Computed values

Calculations on the reactant complex of the gas-phase abstraction Ru(chd)(CO)3 + CH3 → Ru(cyclo[CH2CHCHCHCHCH])(CO)3 + CH4 (doublet; chd: 1,3-cyclohexadiene) with r²SCAN-D4//ωB97X-D3(BJ) (remark: not checked against measurements) yield a H − H(separated reactants) at 298 K of -2.6 kJ/mol. With RPBE//rev-vdW-DF2, we obtain for the dissociation of adsorbed CH$_3$C(CH$_2$)CHC(CH$_3$)CH$_2$O into adsorbed CH$_3$C(CH)CHC(CH$_3$)CH$_2$O and H on Ru(0001) an activation energy (E$_a$) relative to the adsorbed reactant state of 0.34 eV. Calculations on the reaction SiHOCH(CH2N(CH3)2)(CH3)* → dmap* + SiH* on Ni/Si-terminated NiSi(010) (axes b < a < c) (dmap: 1-dimethylamino-2-propoxide) with harmonic transition-state theory on r²SCAN+rVV10//rev-vdW-DF2 (remark: the same calculation in rev-vdW-DF2 missed its lab check on barriers) yield a log₁₀ of the forward rate constant k$_f$ (s⁻¹) at 200 °C of 11.7, a log₁₀ of the forward rate constant k$_f$ (s⁻¹) at 300 °C of 11.8, a log₁₀ of the forward rate constant k$_f$ (s⁻¹) at 400 °C of 11.9 and a log10 of the site-normalized backward rate constant in s⁻¹ at unit coverages, 300 °C of 7.3. Calculations on gaseous Si(OSiH3)3(OOSiCl2(CH2CH2CH3)) with ωB97X-D3(BJ) yield an electric dipole magnitude of 1.32 D. With LAK on r²SCAN geometries, we obtain for an O atom (bonded to 3 In at 2.06 to 2.15 Å) (the higher in coupling of 2 such) in amorphous In-Ga-Zn oxide (In:Ga:Zn = 3:1:1) (defect-free, quenched sample 1) (remark: such values missed their lab check; a learned potential made the glass) a C_Q(¹⁷O) of 3.92 MHz. With r²SCAN+rVV10, we obtain for the reaction [C4H7O]H* + RuO4 → [C4H7O]ORuO2(OH)* at a full inhibitor layer of butanal (bound by butanal → C4H8O*; 0.9 per nm²) on amorphous Si3N4 with 4.3 NH2 and 4.3 NH per nm² (1.16 nm² cell) (remark: not checked against measurements; its edge-sharing tetrahedra may be unusually reactive; one patch of a glass that a learned potential made; the slab has a lower form) a transition-state energy referenced to the reactants at infinite separation of -0.15 eV, an activation barrier relative to the adsorbed state of 0.65 eV and a reaction energy to the adsorbed products, relative to the separated reactants of -2.09 eV. Calculations on an ordered monolayer of the carboxylic acid C7HF5O2 (R-COOH → RCOO* + ½ H2, R = pentafluorophenyl) on bare Cu(111) (2.6 molecules per nm², 1 per cell) with rev-vdW-DF2 (remark: this kind of calculation missed its lab check; such changes were mostly too negative) yield a change in work function after coating (Δφ) of 0.24 eV. With r2SCAN, we obtain for wurtzite GaN with Zn on 16.7% of the cation sites and Ti on 16.7% of the cation sites ((0001) film at 0% biaxial strain, one quasi-random Ga32Zn8Ti8N48 cell) (remark: not checked against measurements) an electromechanical coupling coefficient k_t² of 2.1 %.